Crystal, Space group, System, Theory, Remark, Result
the reaction CH3N(CH)CHCHNCH3* → CH3NCHCH* + CH3NCH* on Co/Si-terminated CoSi(100), -, -, RPBE//rev-vdW-DF2, -, activation barrier from the adsorbed reactant 1.45 eV
a-SiO2 slab with 4.1 surface OH per nm², -, "reaction [C2H3O2]* + MoO2Br2 → Br* + [C2H3O2]MoO2Br at a full inhibitor layer of acetic acid (bound by AcOH + OH* → C2H3O2* + H2O; 3.4 per nm²), less one molecule per cell,, supercell area 1.45 nm², p_gas = 10 Pa", transition-state theory on rev-vdW-DF2//r²SCAN+rVV10, not checked against measurements; one patch of a glass that a learned potential made; the slab has a lower form; with estimated vibrations, log10 of the rate constant of the reaction from the adsorbed state in s⁻¹ (400 °C) 0.2
moly disilicide, #139, "C11b-type, [101] tensile loading, transverse and shear stresses relaxed", RPBE, past the first instability in r2SCAN, true tensile stress (at 12.5% tensile strain) 32.1 GPa; true tensile stress (at 15% tensile strain) 33.1 GPa; true tensile stress (at 17.5% tensile strain) 32.6 GPa; true tensile stress (at 20% tensile strain) 30.6 GPa
monoclinic zirconium(IV) oxide, -, "Mo-for-Zr substitution (Mo_Zr), total magnetization (μB): 2 for q = 0, 3 for q = -1", HISS, the host also self-traps holes; such values missed their lab check, vertical emission energy if radiative (hole capture at charge -1) 2.96 eV; vertical photoionization energy (hole release from charge 0) 5.84 eV
gas-phase abstraction Rh(acac)(cod) + H → Rh(cyclo[CH2CH2CHCHCH2CHCHCH])(acac) + H2, -, "acac: acetylacetonate, cod: 1,5-cyclooctadiene", transition-state theory with Eckart tunneling on PBE0-D3(BJ)//ωB97X-D3(BJ), not checked against measurements, "log10 of the rate constant in cm³ molecule⁻¹ s⁻¹ (100 °C, high-pressure limit) -11.0; log10 of the rate constant in cm³ molecule⁻¹ s⁻¹ (200 °C, high-pressure limit) -10.9; log10 of the rate constant in cm³ molecule⁻¹ s⁻¹ (300 °C, high-pressure limit) -10.8; log10 of the rate constant in cm³ molecule⁻¹ s⁻¹ (400 °C, high-pressure limit) -10.7"
titanium monosilicide, #62, "free-standing 0.5 nm thick (001) film, atomic layers: 8, termination: Si/Ti on both faces, cut 1.13 Å above the next Si/Ti layer, temperature: 300 K, transport direction: [010]", RPBE on rescaled r²SCAN geometries, not checked against measurements, ballistic conductance per width (Fermi level shifted by -0.2 eV) 3.87 G₀/nm; ballistic conductance per width (Fermi level shifted by -0.1 eV) 4.72 G₀/nm; ballistic conductance per width (Fermi level shifted by +0.1 eV) 4.74 G₀/nm; ballistic conductance per width (Fermi level shifted by +0.2 eV) 4.42 G₀/nm
freestanding polar orthorhombic (Pmn2_1) HfO2 (011) slab with 5 cation layers, -, "indexed on a 3.4 × 5.1 × 3.8 Å cell, in-plane lattice relaxed, with areas as cut, bare, faces named by its polarization as cut", r²SCAN+rVV10, "not checked against measurements; the film left that phase as it relaxed, and what it became depends on the search", spacing between cation layers 1 and 2 (counted from the polarization's positive face) 3.167 Å; spacing between cation layers 2 and 3 (counted from the polarization's positive face) 3.158 Å; spacing between cation layers 3 and 4 (counted from the polarization's positive face) 3.158 Å; spacing between cation layers 4 and 5 (counted from the polarization's positive face) 3.167 Å
Cu(111) (clean surface), -, "intact adsorbed AsH3, θ = 1.14 nm⁻²", r²SCAN on r²SCAN+rVV10 geometries, -, work function with the adsorbate 4.10 eV
CH2CCH on Al-terminated θ-CuAl2(001), -, -, rev-vdW-DF2, -, net Bader charge on the adsorbate -2.29 e; work function change on adsorption (one adsorbate per 1.46 nm²) -0.03 eV; highest harmonic wavenumber of the adsorbate 2999 cm-1
amorphous InGaZnO4 cooled from the melt at 3 K/ps, -, "O atom (neighbours Zn at 1.99 Å (which has 4 O), In at 2.04 Å (4 O), In at 2.10 Å (5 O); 2.31 Å from the defect) at an O vacancy (charge +2; the missing O was bonded to 2 In, 1 Ga and 1 Zn; nearest metals In at 2.3 Å, Zn at 2.4 Å, In at 2.4 Å, Ga at 2.7 Å and Zn at 3.2 Å)", HSE06 on r²SCAN geometries, such values missed their lab check; a learned potential made the glass, quadrupole coupling C_Q of ¹⁷O 7.18 MHz; field-gradient asymmetry η 0.24
H-passivated Si(001)-(2×1) with −1.5% biaxial in-plane strain, -, "reaction Si2H6(g) + H* → SiH3* + SiH4(g) (exchange with a surface group; the molecule's Si atom gives one of its own H atoms to the leaving group, and takes the surface's) at a surface Si atom, 2.29 nm² supercell", RPBE//r²SCAN+rVV10, not checked against measurements, "activation barrier (from the adsorbed state) 1.53 eV; transition-state energy (relative to the separated reactants) 1.94 eV; reverse barrier (from the adsorbed products) 1.85 eV; overall barrier (largest rise from any state to a later one, desorption included) 1.94 eV"
clean (001) face of TiSi2 in the C54 structure, -, "surface Si atom (bonded to 2 Si and 4 Ti, and to C of the adsorbate; 0.2 Å above the adsorbate-free surface's top heavy atom) beside reacted InMe3 (split into C2H6In (on Si and Ti) and CH3 (on Si)), θ = 0.64 nm⁻²", r²SCAN on r²SCAN+rVV10 geometries, "the thin slab distorts; the surface is metastable, as it has a lower form; other products may be lower", "Bader charge of Si (ground state) 0.21 e; Bader charge of Si (with the core hole, counting its charge) -0.53 e"
gaseous TaF5(NMe3), -, name: pentafluoro(trimethylamine)tantalum, ωB97X-D3(BJ), -, zero-point energy 3.717 eV
TiO2 in its rutile form, -, "(111) epi layer, imposed strain = 25% of the fully clamped value on RhO2, sp. gr. C2/m", DD-PBE0 on r²SCAN+rVV10 geometries, not checked against measurements; its symmetry isn't settled, calculated band gap 3.0 eV
gaseous InH(NEtMe), -, name: (ethylmethylamido)hydridoindium, ωB97X-D3(BJ), -, zero-point energy 3.138 eV
SiI3N(CH3)2 adsorbed on Si-terminated TaSi2(10-12), -, -, detailed balance with unit sticking on optB88-vdW//rev-vdW-DF2, the same calculation in rev-vdW-DF2 missed its lab check on binding energies, log10 of the desorption rate constant in s⁻¹ (200 °C) 8.8; log10 of the desorption rate constant in s⁻¹ (300 °C) 10.5; log10 of the desorption rate constant in s⁻¹ (400 °C) 11.6